DFT results

With PBEsol, we obtain for NiB4(11-20) (space group R-3m) (10.1 Å slab) a surface energy of 2.5 J/m².
With HSE06, we obtain for a neutral Ir vacancy (next to 12 Ir) in Ir7Al (space group Fm-3m) (32-atom cell, Al-rich) (remark: doubtful: it includes the strain energy of another functional's geometry) a defect formation energy of 2.8 eV.
With r²SCAN, we obtain for Sn3SiSe6O2 (space group C222) a volume of 22 Å³ per atom.
With HSE06, we obtain for NbTaGd2O8 (space group P2) (remark: doubtful: it includes the strain energy of another functional's geometry) an energy of mixing from GdTaO4 and GdNbO4 in the P2/c structure of 0.205 meV/atom.
Calculations on the Vac_{Zn}^× defect in BiZnPd6 (space group P4/mmm) (32-atom cell, chemical potentials of the pure elements) with PBEsol yield a defect formation energy of 2.9 eV.
With LDA, we obtain for the (100) surface of Cr8N (space group P42/mnm) (16.5 Å film) a density of states within about 0.2 eV of the Fermi level of 1.019 states/eV per atom.
Calculations on SiSn(100) (space group Pmna) (d_slab = 8.3 Å, hydrogen termination) with r²SCAN yield a surface energy relative to the bulk and H2 molecules of 0.165 J/m².
Calculations on In5Cu2Sr (space group C2/m) with LDA yield a volume of 22 Å³ per atom.
Calculations on a (001) film of Sc2NiAl4Si2 (about 9 Å thick (on the ordered crystal's own axes), with Hf for the outermost Sc) with HSE06 yield a computed band gap of 0.0 eV.
Calculations on the O_{N} defect (site 3 of 4) in Ti5Hf3N8 (space group R-3m) (with 4.17% oxygen) with HSE06 yield a density of states within about 0.4 eV of the Fermi level of 0.292 states/eV per atom.
Calculations on Sc5PSe4(100) (space group I4/m) (4.3 Å slab) with HSE03 (remark: doubtful: it includes the strain energy of another functional's geometry) yield a surface energy of 0.9 J/m².
Calculations on the (10-10) surface of Hf3RhCo2Al3 (space group P-62m) (17.8 Å film) with r²SCAN yield a work function of 4.0 eV.
With r²SCAN, we obtain for HfTiCrN3 (space group Cm) a density of states within about 0.4 eV of the Fermi level of 0.383 states/eV per atom, a spin polarisation near the Fermi level of 5.74 % and a largest spin moment on one atom of 2.433 μB.
Calculations on the (110) surface of La4Ag3Cu (space group P4/mmm) (5.2 Å film) with PBEsol yield a work function of 2.8 eV.
With AM05, we obtain for the W_{Nb} defect in A15 AuNb3 (on 1 of 24 sublattice sites) (remark: doubtful: it includes the strain energy of another functional's geometry) a substitution energy of 0.7 eV.
Calculations on AlAu6MgBa2 (space group R-3m) with PET-OMat-S (machine-learned potential) yield a bulk modulus of 53 GPa.
Calculations on the Vac_{Na}^× defect in AgNaF4 (space group I4/mcm) (supercell of 24 atoms) with HSE06 yield a computed widest gap near the Fermi level of 2.744 eV, a computed gap between filled and empty levels of 0.000 eV, a net spin moment of the cell of 1 μB and a largest spin moment on one atom of 0.122 μB.
Calculations on the Zn_{Pd} defect in Pd2Nb (space group Immm) (on 1 of 18 sublattice sites) with r²SCAN yield a substitution energy of 0.3 eV.
With PET-MAD-S 1.6 (machine-learned potential), we obtain for the Ga_{In} defect in In3Sc10Te3 (space group P-62m) (on 1 of 6 sublattice sites) a substitution energy of -0.5 eV.
With MS-PBEl, we obtain for CrMo2W(110) (space group P4/mmm) (4.3 Å slab) a work function of 4.4 eV.
With PBEsol, we obtain for OsBeSi(100) (space group I4mm) (8.9 Å slab) a surface energy of 3.2 J/m².
Calculations on a neutral Au-on-Nb antisite (next to 14 Nb) in Nb5Au2 (space group I4/mmm) (35-atom cell, Au-rich) with r2SCAN+SOC (remark: doubtful: it includes the strain energy of another functional's geometry) yield a defect formation energy of -0.1 eV.
Calculations on the Pb_{Ga} defect (site 2 of 6) in AlGa6Sb7 (space group Cm) (on 1 of 18 sublattice sites) with r²SCAN yield a lattice constant a of 7.586 Å, a lattice constant b of 4.381 Å, a lattice constant c of 25.01 Å, a mean distance from the doped site to its 4 nearest neighbours of 2.921 Å and a change in volume per atom of 2.234 %.
Calculations on BiSn2Ga(110) (space group I-42d) (6.8 Å slab) with mBEEF yield a density of states within about 0.2 eV of the Fermi level of 0.226 states/eV per atom.